First-principles data

Formula; Space group; Theory; Computed optical gap (first bright exciton, based on the G₀W₀ band gap) [eV]
barium dititanate; C2, monoclinic; the Bethe-Salpeter equation (on r²SCAN's bands, from G0W0's gap); 4.35
Sc4In2O9; P-3c1, trigonal; the Bethe-Salpeter equation (on r²SCAN's bands, from G0W0's gap); 5.64